First-principles data

Formula & Space group & Theory & Result \\
\hline
C10H6CuN6O8 & P-1 & r²SCAN+rVV10 & nearest neighbours (Cu–O) 1.95 Å \\
NbFeNi$_{2}$O$_{6}$ & R3 & r²SCAN+U & nearest neighbours (Nb–O) 1.91 Å; nearest neighbours (Fe–O) 1.93 Å; nearest neighbours (Ni–O) 2.03 Å \\
Am$_{5}$As$_{2}$O$_{10}$Cl & C2/m & DFT (r2SCAN) & nearest neighbours (As–O) 1.76 Å; nearest neighbours (Am–O) 2.27 Å; nearest neighbours (As–Cl) 3.23 Å \\
Eu$_{2}$GeSe$_{4}$ & P2$_{1}$/m & r²SCAN+rVV10 & nearest neighbours (Ge–Se) 2.35 Å; nearest neighbours (Eu–Se) 3.06 Å \\
PuNpRb$_{2}$Se$_{4}$ & P2/m & r²SCAN+rVV10 & nearest neighbours (Np–Se) 2.95 Å; nearest neighbours (Pu–Se) 2.95 Å; nearest neighbours (Rb–Se) 3.43 Å \\
Cu$_{2}$YKO$_{4}$ & P4/mmm & r²SCAN+U & nearest neighbours (Cu–O) 1.93 Å; nearest neighbours (Y–O) 2.39 Å; nearest neighbours (K–O) 2.84 Å \\
C$_{14}$H$_{18}$F$_{2}$N$_{6}$O$_{6}$ & P$\bar{1}$ & r²SCAN+rVV10 & nearest neighbours (H–N) 1.01 Å; nearest neighbours (H–O) 1.01 Å; nearest neighbours (C–H) 1.08 Å; nearest neighbours (C–O) 1.22 Å; nearest neighbours (C–N) 1.32 Å; nearest neighbours (C–C) 1.35 Å \\
Pt5InGe & P4/mmm & DFT (r2SCAN) & nearest neighbours (Pt–Ge) 2.52 Å; nearest neighbours (Pt–In) 2.82 Å \\
Mn$_{2}$NiBi$_{3}$O$_{9}$ & C2/c & r²SCAN+U & nearest neighbours (Mn–O) 1.92 Å; nearest neighbours (Ni–O) 2.02 Å; nearest neighbours (Bi–O) 2.31 Å \\
Mg$_{2}$La$_{6}$CO & Fm$\bar{3}$m & DFT (r2SCAN) & nearest neighbours (La–C) 2.59 Å; nearest neighbours (La–O) 2.63 Å; nearest neighbours (La–Mg) 3.69 Å \\
K$_{2}$NaCdF$_{6}$ & P2$_{1}$/c & DFT (r2SCAN) & nearest neighbours (Cd–F) 2.12 Å; nearest neighbours (Na–F) 2.23 Å; nearest neighbours (K–F) 2.68 Å \\
Na2SiH6 & Fm-3m & DFT (r2SCAN) & nearest neighbours (Si–H) 1.60 Å; nearest neighbours (Na–H) 2.50 Å \\
Li$_{3}$InB$_{2}$O$_{6}$ & P2$_{1}$/c & DFT (r2SCAN) & nearest neighbours (B–O) 1.37 Å; nearest neighbours (Li–O) 1.85 Å; nearest neighbours (In–O) 2.05 Å \\
HfY$_{5}$ & Cmmm & DFT (r2SCAN) & nearest neighbours (Y–Hf) 3.43 Å; nearest neighbours (Y–Y) 3.44 Å \\
RbCrP2O5S2 & C2 & DFT (r2SCAN) & nearest neighbours (P–O) 1.52 Å; nearest neighbours (Cr–O) 1.99 Å; nearest neighbours (P–S) 2.01 Å; nearest neighbours (Rb–O) 3.24 Å \\
Sc4Ti2In3N3 & C2/c & DFT (r2SCAN) & nearest neighbours (Ti–N) 2.10 Å; nearest neighbours (Sc–N) 2.21 Å; nearest neighbours (In–In) 3.03 Å \\